GGA-PBEsol predicts that a neutral As vacancy in Nb6FeAs2 [P31m] (27-atom cell, from the pure elements) has an energy of formation of 3.45 eV.
r²SCAN predicts that a neutral N interstitial in Hf4TiCrC4 [C2/m] (30-atom cell, from the pure elements) (remark: doubtful) has an energy of formation of -3.41 eV.
SOGGA11 predicts that a neutral O interstitial in Y3Pt12Sn [P4/mmm] (32-atom cell, from the pure elements) (remark: doubtful: it includes the strain energy of another functional's geometry) has an energy of formation of 1.27 eV.
PET-MAD-S 1.6 (machine-learned potential) predicts that a neutral Al antisite on the Pd site (Al_Pd) (4-fold site) in Al₄CuPd₃La₂ [No. 115] (30-atom supercell, referenced to the pure elements) has an energy of formation of 0.93 eV.
PET-OMat-S (machine-learned potential) predicts that a neutral Te monovacancy (V_Te) (site 1 of 3) in MnTi₂Te₆ [No. 164] (36-atom supercell, referenced to the pure elements) (remark: doubtful: it includes the strain energy of another functional's geometry) has an energy of formation of 1.13 eV.
r²SCAN gives a neutral S monovacancy (V_S) (site 2 of 6) in YNaP₂S₆ [No. 2] (40-atom supercell, referenced to the pure elements) an energy of formation of 1.21 eV.
r²SCAN gives a neutral Mg monovacancy (V_Mg) (site 1 of 2) in ZnCdMg₄O₆ [No. 12] (24-atom supercell, referenced to the pure elements) an energy of formation of 8.44 eV.
r²SCAN gives neutral interstitial Sn (Snᵢ) in SnCu₆O₈ [No. 225] (30-atom supercell, referenced to the pure elements) an energy of formation of 1.22 eV.
SevenNet-l3i5 (machine-learned potential) gives neutral interstitial N (Nᵢ) in AlGa₆N₇ [No. 8] (28-atom supercell, referenced to the pure elements) an energy of formation of 3.49 eV.
PET-OMAD-S (machine-learned potential) predicts that a neutral Nb vacancy in NbWS3Se [Pm] (36-atom cell, from the pure elements) (remark: doubtful: it includes the strain energy of another functional's geometry) has an energy of formation of 7.01 eV.
GGA-PBEsol gives a neutral Pd monovacancy (V_Pd) (site 1 of 5) in BiAuPd₁₄ [No. 123] (32-atom supercell, referenced to the pure elements) an energy of formation of 1.26 eV.
r²SCAN predicts that a neutral Sr monovacancy (V_Sr) in Al₄YSr [No. 216] (24-atom supercell, referenced to the pure elements) has an energy of formation of 1.54 eV.
vdW-DF-C09 predicts that a neutral Mn monovacancy (V_Mn) in MnCl₄ [No. 15] (Mn-rich environment, 30 atoms per supercell) (remark: doubtful: it includes the strain energy of another functional's geometry) has an energy of formation of 5.56 eV.
GGA-PBEsol gives a neutral Zn monovacancy (V_Zn) (next to 4 Te) in ordered Cd₀.₂₅Zn₀.₇₅Se₀.₅Te₀.₅ [No. 25] (32-atom supercell, referenced to the pure elements) an energy of formation of 2.11 eV.
LDA gives a neutral Zr monovacancy (V_Zr) in NiCoZr₄ [No. 97] (24-atom supercell, referenced to the pure elements) (remark: doubtful: it includes the strain energy of another functional's geometry) an energy of formation of 3.22 eV.
HSE06 predicts that a neutral Nb vacancy (8-fold site) in Nb5Ge3 [P63/mcm] (32-atom cell, Ge-rich) (remark: doubtful: it includes the strain energy of another functional's geometry) has an energy of formation of 0.95 eV.